DFT results

At the r²SCAN level, Nb substituting for Ti (site 1 of 2) in Ti2Ir2Co2GaAl in P-4m2 (1 in 8) shows a N(E) within ~0.4 eV of E_F of 0.317 states/eV per atom, a spin polarisation in the vicinity of the Fermi level of 94.02 %, a net spin magnetisation per cell of 9 μB and a largest on-site spin moment of 1.368 μB.
At the WC level, the Nb3MoCN2(100) surface in Immm, no. 71 (film 6.5 angstroms in thickness) (remark: doubtful: it includes the strain energy of another functional's geometry) shows a surface formation energy of 2.05 J/m^2.
At the r2SCAN+SOC level, Nb substituting for W in B2 WMo in Pm-3m (1 in 16) (remark: doubtful) shows an energy of substitution of -0.50 eV.
According to PBEsol, the ordered InSe0.5S0.5(110) surface in Pmn2_1, no. 31 (film 7.6 angstroms in thickness) has an E_vac − E_CBM of 4.64 eV.
According to r²SCAN, the RuIr2Co(100) surface in I4/mmm, no. 139 (film 3.7 angstroms in thickness) has a magnetization M of 0.92 μ_B/atom.
According to vdW-DF2, Fe2Ga8AlIn in I4/m has a volume of 19.7 A^3/atom.
According to PET-OMat-S+D3(BJ) (machine-learned potential), a substitutional Li impurity at the Si site in 3C-silicon carbide (1 of 27 replaced) has an energy of substitution of 5.49 eV.
According to r²SCAN, the Pt2B(010) surface in Pnnm, no. 58 (film 11.2 angstroms in thickness) (remark: doubtful) has a N(E) within ~0.2 eV of E_F of 0.405 states/eV per atom.
At the PBEsol level, VMoNi8 in P4/m, no. 83 shows a compression modulus of 246 GPa.
At the WC level, the (100) surface of MgIn2Ga2 in P4/mbm (7.2 Å film) (remark: doubtful) shows a N(E) within ~0.2 eV of E_F of 0.386 states/eV per atom.
According to r2SCAN+D3(BJ)-ATM, Ti2InS in R3m has a N(E) within ~0.4 eV of E_F of 0.711 states/eV per atom.
At the HSE06 level, the ordered Sn0.25Ge0.75(110) surface in I-42d, no. 122 (H-terminated 8.3 Å slab) shows an E_vac − E_CBM of 3.31 eV.
At the HISS level, ordered Sr0.5Ca2.5Sn5 in Amm2, no. 38 shows a volume of 29.2 A^3/atom.
At the r²SCAN level, a substitutional Sc impurity at the W site in hexagonal tungsten disilicide (1 of 9 replaced) shows a unit-cell parameter a of 4.646 Å, a unit cell dimension c of 6.540 Å, an average distance from the dopant site to its 10 nearest neighbors of 2.651 Å and a per-atom volume change ΔV/V_0 of 1.725 %.
According to rVV10, Hf3TiS5Se3 in Cm, no. 8 has an average interlayer spacing of 5.968 Å.
According to rVV10, a substitutional Hf impurity at the Zr site (site 1 of 3) in Zr5P2Se4 in C2/m, no. 12 (1 of 15 replaced) has an energy of substitution of 0.57 eV.